DFT results

formula  space group  functional  result
CaPd3P  P4/nmm  r2SCAN meta-GGA  ħω_p (intraband, unscreened) 3.43 eV; lowest bare plasma energy over all polarisations 3.35 eV; lowest plasmon energy ħω_pl 12.37 eV; solar absorptance of an opaque sample 47 %; fraction of daylight transmitted by a 10-nm-thick film 26 %; hyperbolic bandwidth 0.00 eV
hexagonal La<sub>5</sub>Ge<sub>3</sub>C  #193  r2SCAN meta-GGA  plasma energy ħω_p 1.43 eV; rms band velocity at the Fermi level 1.41 ×10⁵ m/s; resistivity–mean free path product (ρλ) 37.7 ×10⁻¹⁶ Ω m²; smallest principal plasma frequency 1.03 eV; highest plasma frequency ω<sub>p</sub> in any direction 2.00 eV; product of resistivity and electron mean free path along the most favourable axis 20.0 ×10⁻¹⁶ Ω m²
Hf2IrPd  Cmcm  r2SCAN meta-GGA  ħω_p (intraband, unscreened) 3.79 eV; lowest bare plasma energy over all polarisations 2.26 eV; lowest plasmon energy ħω_pl 13.98 eV; solar absorptance of an opaque sample 45 %; fraction of daylight transmitted by a 10-nm-thick film 30 %; hyperbolic bandwidth 0.00 eV
C26H32Cl2MnN4O2  P-1  r2SCAN+rVV10  electron DOS effective mass 5.4 m_e; conduction-band effective DOS at 300 K 3.2e+20 cm⁻³; energy difference from the first conduction band to the next with the same spin 0.00 eV; energy distance to the bottom of the conduction band of opposite spin 0.03 eV; hole mass 4.4 m_e; DOS effective mass m*<sub>DOS</sub> (holes) 4.0 m_e
Ti5IrZn4  P4/mmm  r2SCAN meta-GGA  reflectance at a wavelength of 450 nm 49 %; reflectance at a wavelength of 550 nm 52 %; reflectance at a wavelength of 633 nm 57 %; reflectance at a wavelength of 650 nm 57 %
rhombohedral BaNiMo<sub>2</sub>O<sub>8</sub>  #148  r2SCAN+U  valence-band hole effective mass within the ab plane 4.1 m_e; hole eff. mass (c direction) 21 m_e
tetragonal HfTa<sub>4</sub>Nb<sub>3</sub>  #123  r2SCAN meta-GGA  Hf 5d partial density of states at the Fermi level per eV per Hf atom 1.21; Ta 5d partial density of states at the Fermi level per eV per Ta atom 1.19; Nb 4d partial density of states at the Fermi level per eV per Nb atom 1.12
β-CsBiS2  P21/c  r2SCAN+rVV10  B/G 2.09; v<sub>l</sub> 2.66 km s⁻¹; shear-wave speed c<sub>s</sub> 1.44 km s⁻¹; Debye velocity 1.60 km s⁻¹; Θ<sub>D</sub> 149 K; minimum lattice thermal conductivity κ<sub>min</sub> 0.30 W/(m·K)